Simulation summary

ωB97X-D3(BJ) predicts that gaseous BBr3(OMe2) (name: tribromo(dimethyl ether)boron) has a Hirshfeld partial charge on boron of 0.06 e, a least positive Hirshfeld partial charge among the bromine atoms of -0.15 e, a maximum Hirshfeld partial charge among the Br atoms of -0.13 e and a Hirshfeld charge on the dimethyl ether ligand of 0.36 e.
ωB97X-D3(BJ) predicts that gaseous BCl(NMe2) (name: chloro(dimethylamido)boron) has a Hirshfeld partial charge on boron of 0.08 e, a Hirshfeld partial charge on chlorine of -0.10 e, a net charge on the dimethylamino ligand from Hirshfeld population analysis of 0.02 e, a B Hirshfeld spin population of 0.75, a Cl Hirshfeld spin population of 0.13 and a Hirshfeld spin population of the NMe2 group of 0.12.
ωB97X-D3(BJ) predicts that gaseous BHBr2⁻ (doublet, anion of: dibromoborane) has a Hirshfeld partial charge on boron of -0.23 e, a Hirshfeld partial charge on hydrogen of -0.12 e, a per-atom Br Hirshfeld charge of -0.33 e, a B Hirshfeld spin population of 0.71, a H Hirshfeld spin population of 0.06 and a Hirshfeld spin population ρ$_{spin}$ of each Br of 0.12.
ωB97X-D3(BJ) predicts that gaseous B(OMe)3⁺ (doublet, cation of: trimethoxyborane) has a Hirshfeld partial charge on boron of 0.37 e, a minimum q$_{Hirshfeld}$ among the OMe ligands of 0.06 e, a highest charge on one methoxido ligand from Hirshfeld population analysis of 0.51 e, a B Hirshfeld spin population of 0.01, a lowest Hirshfeld spin population among the individual methoxo ligands of 0.04 and a maximum Hirshfeld spin on an individual OCH₃ fragment of 0.90.
ωB97X-D3(BJ) gives gaseous BMe2(NH2) (name: aminodimethylborane) a Hirshfeld partial charge on boron of 0.17 e, a Hirshfeld fragment charge per coordinated methyl group of -0.08 e and a Hirshfeld charge on the NH2 ligand of 0.00 e.
ωB97X-D3(BJ) gives gaseous BMeBr2⁺ (doublet, cation of: dibromo(methyl)borane) a Hirshfeld partial charge on boron of 0.22 e, a charge on the methyl ligand from Hirshfeld population analysis of 0.12 e, a per-atom Br Hirshfeld charge of 0.33 e, a B Hirshfeld spin population of 0.02, a Hirshfeld spin on the Me ligand of 0.00 and a Hirshfeld spin population ρ$_{spin}$ of each Br of 0.49.
ωB97X-D3(BJ) predicts that gaseous BMe(NMe2)2 (name: bis(dimethylamino)(methyl)borane) has a Hirshfeld partial charge on boron of 0.18 e, a charge on the methyl ligand from Hirshfeld population analysis of -0.09 e and a Hirshfeld group charge per coordinated dimethylamide of -0.05 e.
ωB97X-D3(BJ) predicts that gaseous BH(OEt)⁺ (singlet, cation of: ethoxohydridoboron) has a Hirshfeld partial charge on boron of 0.57 e, a Hirshfeld charge of the lone H atom attached to the central B atom of 0.08 e and a net Hirshfeld charge on the ethoxide ligand of 0.34 e.